DFT results

With r2SCAN+rVV10, we obtain for S$_{4}$Se$_{4}$SiV$_{4}$ (F$\bar{4}$3m) (no spin) a volume of 17.6 Å³/atom.

With the study of adsorption in HSE06 (starting from r2SCAN's structures), we obtain for a (110) slab of InRhSc$_{2}$ (P4/mmm) an adsorption energy of O by HSE06 of -2.578 eV.

Calculations on a (110) slab of NSnZr$_{3}$ (Pm$\bar{3}$m) with r2SCAN meta-GGA yield a surface energy of 1.30 J/m2.

Calculations on AlAsSZn (Pca2$_{1}$) with DD-r2SCANH with spin-orbit coupling yield an excess of the least direct gap over the band gap by DD-r2SCANH of 0.00 eV.

With r2SCAN meta-GGA, we obtain for cubic perovskite BaO$_{3}$Ti a density of 6.08 g/cm³, an energy above competing phases of 9 meV/atom and a cohesive energy of 6.43 eV/atom. In the lab, BaO3Ti (Pm-3m) shows a density of 6 g/cm³ (cubic perovskite).

With r2SCAN+rVV10, we obtain for As$_{3}$Ca$_{3}$Ga (Pnma) a shear modulus of 34 GPa and a Young's modulus of 84 GPa.

With r2SCAN meta-GGA, we obtain for BaPt$_{5}$Si$_{12}$ (C2/m) an energy of formation of -0.51 eV/atom.

Calculations on BaCdBi2 (I4/mmm) (face: (0 0 1)) with r2SCAN, with faces that a learned potential relaxed and DFT didn't yield a formation energy of a 5 nm particle, from slabs that a learned potential relaxed and DFT didn't of -0.513 eV per atom.